Calculated properties

[scalar-relativistic PBE0] an isolated pair of neutral Al and Hg atoms, lowest electronic state found, head-on collision, by centre-of-mass energy (remark: not checked against measurements): r_min at 1 eV = 2.097 Å, r_min at 3 eV = 1.894 Å, r_min at 10 eV = 1.617 Å, r_min at 30 eV = 1.345 Å, r_min at 100 eV = 1.059 Å, r_min at 300 eV = 0.814 Å
[scalar-relativistic PBE0] Zn + Ag system (two neutral atoms in free space), lowest electronic state found, head-on collision, by centre-of-mass energy (remark: not checked against measurements): r_min at 1 eV = 1.996 Å, r_min at 3 eV = 1.833 Å, r_min at 10 eV = 1.601 Å, r_min at 30 eV = 1.365 Å, r_min at 100 eV = 1.102 Å, r_min at 300 eV = 0.855 Å
[scalar-relativistic ωB97M-V] an isolated pair of neutral Re and Au atoms, lowest electronic state found, head-on collision, by centre-of-mass energy (remark: not checked against measurements; lacks spin-orbit coupling, which matters here): r_min at 1 eV = 2.077 Å, r_min at 3 eV = 1.960 Å, r_min at 10 eV = 1.759 Å, r_min at 30 eV = 1.521 Å, r_min at 100 eV = 1.248 Å, r_min at 300 eV = 1.013 Å
[scalar-relativistic MP2] Ni + Bi system (two neutral atoms in free space), lowest electronic state found, head-on collision, by centre-of-mass energy (remark: not checked against measurements; lacks spin-orbit coupling, which matters here; far from CCSD(T), as second order isn't enough): r_min at 1 eV = 1.766 Å, r_min at 3 eV = 1.699 Å, r_min at 10 eV = 1.587 Å
[scalar-relativistic CCSD(T)] system of two uncharged Ti atoms in free space, lowest electronic state found, head-on collision, by centre-of-mass energy (remark: not checked against measurements): r_min at 10 eV = 1.349 Å, r_min at 30 eV = 1.158 Å, r_min at 100 eV = 0.914 Å, r_min at 300 eV = 0.696 Å, r_min at 1000 eV = 0.4903 Å, r_min at 3000 eV = 0.3282 Å
[scalar-relativistic MP2] an isolated pair of neutral Lu and Os atoms, lowest electronic state found, head-on collision, by centre-of-mass energy (remark: not checked against measurements; lacks spin-orbit coupling, which matters here; far from CCSD(T), as second order isn't enough): r_min at 10 eV = 1.546 Å
[scalar-relativistic LDA] K + Bi system (two neutral atoms in free space), lowest electronic state found, head-on collision, by centre-of-mass energy (remark: not checked against measurements): r_min at 300 eV = 0.896 Å, r_min at 1000 eV = 0.643 Å, r_min at 3000 eV = 0.450 Å
[scalar-relativistic PBE0] Be + Zn system (two neutral atoms in free space), lowest electronic state found, head-on collision, by centre-of-mass energy (remark: not checked against measurements): r_min at 1 eV = 1.923 Å, r_min at 3 eV = 1.622 Å, r_min at 10 eV = 1.260 Å, r_min at 30 eV = 0.946 Å, r_min at 100 eV = 0.681 Å, r_min at 300 eV = 0.4839 Å